{"compound": "AgHgNb₂Ti₄", "space_group": "Pmmm", "method": "r2SCAN+rVV10", "volume [Å³ per atom]": 17}
{"compound": "ScGe2VSe6", "space_group": "F222", "system": "(111) surface", "method": "r2SCAN+rVV10", "surface formation energy [J/m^2]": 0.3}